Simulation summary

A Ga atom (bonded to 4 O at 1.81 to 1.89 Å) in non-crystalline Ga-Zn oxide of metal composition Ga:Zn = 1:1 (no defects, quench #8) was studied in DFT (r2SCAN) (remark: such values missed their lab check; a learned potential made the glass), where its quadrupole coupling C_Q of ⁷¹Ga equals 15.1 MHz and its field-gradient asymmetry η equals 0.31.
Within ωB97M-V/SMD//B3LYP-D4, the aqueous cleavage of the Zn-O bond of Zn(OH)(H2O)2-OZn(OH)(H2O)2 (a cluster model of an oxide of In, Ga, Zn or Sn, such as IGZO or ITO) by H2O2 (keeping its O-O bond) (3 extra explicit H2O, [etchant] = 1 M, incoming ligand coordinates to the metal first) (remark: this method missed its lab check; the metal has fewer neighbors than in many solids, so may react far more easily than its film; the metal may hold too few waters; ωB97M-V's barriers on metals are below measured ones; forms with a further bridge, which can be much lower, were left out) is found to have a log10 of the Eyring rate per bond in s⁻¹ (25 °C, 1 mol/L of etchant) of 7.4.
Within DFT (r2SCAN), N on O's site in cubic Sc2O3 in Ia-3 (net spin 1 μB at charge +2 and 0 μB at charge +1) is found to have a mass-weighted displacement ΔQ between the charge states (+2/+1) of 1.65 amu^½ Å and a largest displacement of an atom between the charge states (+2/+1) of 0.13 Å.
Si-H bond oxidation by ClO⁻ in water (Si cluster model Si(SiH3)2F-H) (stepwise oxidation mechanism, 3 additional explicit waters, etchant concentration 1 mol/L) was studied in ωB97M-V/SMD//B3LYP-D4 (remark: this method missed its lab check; only the oxidant's O transfer was searched, and its Cl transfer may be much faster), where its Gibbs energy barrier at 25 °C (largest rise from the reactants or any minimum reached first) equals 58.7 kJ/mol, its log10 of the Eyring rate per bond in s⁻¹ (25 °C, 1 mol/L of etchant) equals 2.5 and its log10 of the second-order Eyring rate constant per bond in L mol⁻¹ s⁻¹ (25 °C, dilute limit) equals 3.3.
A C atom (bonded to H, 2 C and Hf; one of 10 alike) of intact adsorbed HfCp2Me2 on Ru(0001) surface with a 1/4 ML p(2×2) oxygen adlayer in hcp hollow sites (0.99 nm⁻² coverage) was studied in RPBE ΔSCF on r²SCAN+rVV10 geometries (remark: not checked against measurements; at best metastable, as a reacted form is lower; the hole is probably overscreened in this small cell), where its core-level C 1s binding-energy shift (relative to C bonded to H, 2 C and Hf in gaseous HfCp2Me2, after adding the adsorbate-free surface's work function) equals 0.26 eV.
Within PBEsol on HSE06 geometries, a boron–gallium defect pair (B_Al–Ga_Al) in wurtzite aluminum nitride in No. 186 (charge +1, spin 1/2, about C1 symmetry, nucleus: Ga with 4 N at 1.93 to 2.04 Å, part of the defect, 3.74 Å from the atom with the most spin) (remark: the isotropic part lacks core polarization) is found to have an isotropic ⁶⁹Ga hyperfine coupling a of -2.24 MHz and an axial ⁶⁹Ga hyperfine coupling b (A∥ = a + 2b) of 0.26 MHz.
the gas-phase dissociative ionization e⁻ + BMe2(SiMe3) → BMe(SiMe3) + CH3⁺ + 2 e⁻ was studied in CCSD(T)//ωB97X-D3(BJ) (remark: not checked against measurements), where its thermochemical threshold energy at 0 K equals 14.02 eV.
Within r²SCAN+rVV10, one H2 molecule in Y2O3 with an amorphous structure (remark: not checked against measurements; a learned potential made the glass; for the intact gas, which may also react with the glass; in some cells counted from a lower form of the glass, or a lower path may be missing) is found to have a barrier to permeation (highest point of the easiest path through the glass, relative to the free gas, median over 5 cells) of 1.55 eV, a barrier to permeation with zero-point energy (highest point of the easiest path through the glass, relative to the free gas, median over 5 cells) of 1.73 eV, a barrier to diffusion (highest point of the easiest path through the glass, relative to the lowest site, median over 5 cells) of 1.48 eV and a barrier to diffusion with zero-point energy (highest point of the easiest path through the glass, relative to the lowest site, median over 5 cells) of 1.53 eV.
An O atom (bonded to 1 Ga and 2 Zn; to 1 Ga and 3 Zn without the defect; 3.72 Å from the defect) at interstitial H (charge -1; as H on metal; nearest metals Ga at 1.6 Å, Zn at 2.3 Å, Zn at 2.4 Å, Ga at 2.7 Å and Zn at 3.1 Å) in amorphous In-Ga-Zn-O (In:Ga:Zn = 1:3:2) was studied in HSE06 on r²SCAN geometries (remark: such values missed their lab check; a learned potential made the glass; usually not the lowest form at this charge), where its quadrupole coupling C_Q of ¹⁷O equals 3.95 MHz.
one additional Cl atom incorporated in an amorphous Ru80P20 matrix (in one cell, at the highest saddle of the easiest endless path, with nearby atoms Ru 2.20, Ru 2.24, Ru 2.24, Ru 2.27, Ru 2.29, Ru 2.74 Å away) was studied in DFT (r2SCAN) (remark: a learned potential made the glass; no mode is imaginary here, as the unstable one also moves the host), where its vibrational frequency of Cl in the fixed host (lowest of three modes) equals 263 cm⁻¹, its vibrational frequency of Cl in the fixed host (middle of three modes) equals 371 cm⁻¹ and its vibrational frequency of Cl in the fixed host (highest of three modes) equals 398 cm⁻¹.
A calcium–hydrogen defect pair (Ca_Hf–H_i) in m-hafnium oxide (net spin moment: 1 μB for charge 0, 0 μB for charge -1) was studied in DD-r²SCAN (remark: one charge is never the lowest (negative U); such values missed their lab check), where its effective phonon energy (charge 0, along the 0/-1 configuration coordinate) equals 27 meV, its relaxation energy (charge -1, from the geometry of charge 0) equals 1.56 eV, its Huang Rhys factor (charge -1, from the geometry of charge 0) equals 48, its effective phonon energy (charge -1, along the 0/-1 configuration coordinate) equals 29 meV and its emission width at 0 K (electron capture at charge 0) equals 0.59 eV.
Within ωB97X-D3(BJ), the entrance-channel complex of the gas-phase Ru(OH)Cl3 + H2O → Ru(OH)2Cl2 + HCl protolysis (singlet spin state) is found to have a H-Cl distance (bond that the reaction forms) of 2.67 Å and a H-Cl Mayer bond order (bond that the reaction forms) of 0.03.
A Ga atom (bonded to 4 O; 3.78 Å from the defect) at an O vacancy (charge 0; the missing O was bonded to 2 Ga and 1 Zn; nearest metals Zn at 1.3 Å, Ga at 1.5 Å, Ga at 2.9 Å, Ga at 3.2 Å and Ga at 3.3 Å) in amorphous In-Ga-Zn-O (In:Ga:Zn = 1:4:1) was studied in DFT (r2SCAN) (remark: not checked against measurements; a learned potential made the glass; with the core hole its sign may differ), where its initial-state Ga 1s binding-energy shift (relative to its element's mean in the defect-free film) equals 0.42 eV and its initial-state Ga 1s binding-energy shift (relative to the same atom without the defect) equals -0.04 eV.
A Mo atom (bonded to 1 O at 2.36 Å, 8 Mo at 2.52 to 3.05 Å and 1 La at 3.10 Å; bonded to the added La; in the electrode's outer plane) at La on Mo's site (1.6 Å into the amorphous SiO2 from the electrode's outer plane) in a stack of amorphous SiO2 capacitor with Mo(110) electrodes and 1.8 excess O atoms per nm² was studied in PBEsol ΔSCF on r²SCAN geometries (remark: atoms' shifts narrowly missed their lab check; one small model of the interface; the stack has a lower, rebuilt form; includes a wider rearrangement of the stack; atoms move off their sites), where its core-level Mo 3d5/2 binding energy (from the Fermi level, calibrated to one measured line) equals 227.66 eV, its core-level Mo 3d binding-energy shift (relative to the mean line inside the electrode without the defect) equals -0.47 eV, its initial-state part of the Mo 3d shift (relative to the mean line inside the electrode without the defect) equals -0.33 eV and its final-state (screening) part of the Mo 3d shift (relative to the mean line inside the electrode without the defect) equals -0.14 eV.
Within r²SCAN-D4//ωB97X-D3(BJ), the gas-phase ion-pair formation e⁻ + SbCl3(OMe2) → SbCl2(OMe2)⁺ + Cl⁻ + e⁻ (remark: not checked against measurements) is found to have a thermochemical threshold energy at 0 K of 6.58 eV.
A pair of substitutional manganese (replacing copper) and interstitial boron atoms in cubic copper in No. 225 (108-atom host supercell) was studied in PBEsol on rescaled r²SCAN geometries (remark: not checked against measurements; the lone B has another site of nearly the same energy), where its binding energy (of the most stable configuration found, positive if they attract) equals 0.184 eV.
A fluorine–silicon defect pair (F_C–Si_C) in 4H-silicon carbide (most stable geometry for each charge state) was studied in DD-r²SCAN (remark: not checked against measurements), where its lowest principal value of the elastic dipole (positive if it expands the crystal) (charge +3, Fermi level at the valence band top) equals 24.0 eV, its middle principal value of the elastic dipole (positive if it expands the crystal) (charge +3, Fermi level at the valence band top) equals 27.3 eV and its highest principal value of the elastic dipole (positive if it expands the crystal) (charge +3, Fermi level at the valence band top) equals 39.1 eV.
Within DD-r²SCAN, Cu on Sn's site in rutile SnO2 in P42/mnm (net spin 3 μB at charge 0 and 2 μB at charge -1) (remark: the spin is unsure; the carrier changes its orbital on the way; from an extrapolated curve; such barriers missed their lab check, and real ones can be far lower) is found to have a classical capture barrier from the configuration-coordinate curves (hole capture at charge -1) of 0.02 eV.
Within hybrid DFT (HSE06), a chlorine–germanium defect pair (Cl_O–Ge_Zr) in monoclinic zirconia in No. 14 (charge 0, spin 1/2, on the O site with 3 Zr at a mean 2.09 Å, about C1 symmetry, nucleus: Ge with 4 O at 1.82 to 2.16 Å and 1 Cl at 2.43 Å, part of the defect and with the most spin) (remark: this charge is never the stable one; the isotropic part lacks core polarization) is found to have a principal ⁷³Ge hyperfine value (smallest in size) of -1119 MHz, a principal ⁷³Ge hyperfine value (middle in size) of -1119 MHz and a principal ⁷³Ge hyperfine value (largest in size) of -1154 MHz.
Within rev-vdW-DF2, cyclo[C(CH3)(SiH2)CHCHCHCH] species on Si-terminated ZrSi2(021) (indexed in the c < a < b cell) is found to have a shortest bond from adsorbate Si to surface Si of 2.31 Å, a shortest bond from adsorbate Si to surface Zr of 2.94 Å, a shortest bond from adsorbate H to surface Zr of 2.14 Å, a shortest bond from adsorbate C to surface Si of 2.03 Å, a shortest bond from adsorbate C to surface Zr of 2.63 Å and a longest C-C bond length within the adsorbate of 1.55 Å.
the reaction MoCp2* → Mo(cyclo[CCHCHCHCH])(Cp)* + H* on Si-terminated Mo5Si3(110) was studied in r²SCAN+rVV10//rev-vdW-DF2 (remark: this method puts whole depositions too far uphill), where its reaction energy (each species adsorbed separately) equals -0.81 eV.
Within optB88-vdW//rev-vdW-DF2, *NH3 → *NH2 + *H on NH*-precovered Mo(321), 14.4 NH* nm⁻² (simulation cell of 1.11 nm² in the surface plane) (remark: not checked against measurements; the search may have missed a lower arrangement of the layer) is found to have a reaction energy (each species adsorbed separately) of -1.35 eV.
the reaction Rh(EtCp)(chd)* → Rh(cyclo[CH2CHCHCHCHCH])(EtCp)* + H* on Rh(211) precovered with 7.9 NH per nm² (1.78 nm² cell, chd: 1,3-cyclohexadiene) was studied in rev-vdW-DF2, where its C-H distance in the transition state (breaking bond) equals 1.95 Å, its magnitude of the transition state's imaginary frequency (rigid slab) equals 104 cm-1, its net Bader charge on the adsorbate in the transition state equals -0.12 e and its zero-point correction to the forward barrier equals -0.16 eV.
Within B3LYP-D4/C-PCM, the first transition state in the aqueous cleavage of the B-O bond of B(OH)2-OSi(OH)3 (a cluster model of borosilicate glass) by HF2⁻ (1 further explicit water, etchant at 1 mol/L, associative path; at this point: B-F forms and H transfer) is found to have a B-O distance (bond to the leaving group) of 1.395 Å, a magnitude of the imaginary frequency of 277 cm-1, a B-F distance (forming bond) of 1.935 Å and an angle between the forming bond and the bond to the leaving group of 99 degrees.